In experiments on CdSe (cadmoselite, P63mc), the density is 5.6738 g/cm³ (X-ray density). Calculations on CdSe (space group R3m) with r2SCAN yield a density ρ of 5.506 g/cm^3, an average nearest-neighbor distance of 2.655 Å, a lattice parameter a of 4.340 Å, a c lattice constant of 53.09 Å and an average distance from the Se site to its 4 nearest neighbors of 2.656 Å.
Calculations on NbRb3O4 (space group I4/mmm) with PBEsol yield a density ρ of 4.781 g/cm^3, an average nearest-neighbor distance of 2.286 Å, a lattice parameter a of 4.861 Å, a c lattice constant of 12.15 Å and an average distance from the Rb site to its 6 nearest neighbors of 2.796 Å.
With r2SCAN, we obtain for AlB2As3 (space group P3m1) a density ρ of 4.550 g/cm^3, an average nearest-neighbor distance of 2.131 Å, a lattice parameter a of 3.580 Å, a c lattice constant of 8.991 Å and an average distance from the As site to its first coordination shell of 2.146 Å.
With r2SCAN, we obtain for PbSn2SiO8 (space group C2/m) a density ρ of 7.349 g/cm^3, an average nearest-neighbor distance of 1.908 Å, a lattice parameter a of 9.111 Å, a b lattice parameter of 6.284 Å, a c lattice constant of 4.741 Å and a lattice parameter β (conventional cell) of 90.47 deg.
Calculations on Sc4In2AsTe (space group Cmmm) with PBEsol yield a density ρ of 5.443 g/cm^3, an average nearest-neighbor distance of 2.793 Å, a lattice parameter a of 8.542 Å, a b lattice parameter of 11.45 Å, a c lattice constant of 3.817 Å and an average distance from the In site to its 6 nearest neighbors of 2.868 Å.
With r2SCAN, we obtain for Cu2AgFrTeSe (space group C2/m) (2/2 superlattice) a density ρ of 5.303 g/cm^3, an average nearest-neighbor distance of 2.638 Å, a lattice parameter a of 9.996 Å, a b lattice parameter of 5.338 Å, a c lattice constant of 15.60 Å and a lattice parameter β (conventional cell) of 91.00 deg.
With r2SCAN, we obtain for AlNi2 (space group I4/mmm) a density ρ of 7.100 g/cm^3, an average nearest-neighbor distance of 2.431 Å, a lattice parameter a of 2.792 Å, a c lattice constant of 8.664 Å and an average distance from the Ni site to its 13 nearest neighbors of 2.587 Å.
With r2SCAN, we obtain for Al3Cu2 (space group I4/mmm) a density ρ of 5.023 g/cm^3, an average nearest-neighbor distance of 2.605 Å, a lattice parameter a of 2.750 Å, a c lattice constant of 18.18 Å and an average distance from the Cu site to its 8 nearest neighbors of 2.605 Å.
Calculations on Lu2ZrRh (space group P4/mmm) with r2SCAN yield a density ρ of 10.15 g/cm^3, an average nearest-neighbor distance of 2.988 Å, a lattice parameter a of 3.373 Å, a c lattice constant of 7.823 Å and an average distance from the Lu site to its 13 nearest neighbors of 3.192 Å.
With HSE06, we obtain for VCu3S3Se (space group R3m) a density ρ of 4.146 g/cm^3, an average nearest-neighbor distance of 2.241 Å, a lattice parameter a of 7.868 Å, a c lattice constant of 9.340 Å and an average distance from the Cu site to its 4 nearest neighbors of 2.335 Å.
With r2SCAN, we obtain for MgCa2SbAs (space group Cmc21) a density ρ of 3.682 g/cm^3, an average nearest-neighbor distance of 2.878 Å, a lattice parameter a of 4.489 Å, a b lattice parameter of 17.20 Å, a c lattice constant of 7.038 Å and an average distance from the Sb site to its 6 nearest neighbors of 3.069 Å.
Calculations on ordered MgSe0.5S0.5 (space group P3m1) (1/1 superlattice) with r2SCAN yield a density ρ of 2.724 g/cm^3, an average nearest-neighbor distance of 2.480 Å, a lattice parameter a of 4.117 Å, a c lattice constant of 6.630 Å, an average bond length from Se to its 4 closest atoms of 2.548 Å and an average bond length from S to its 4 closest atoms of 2.473 Å.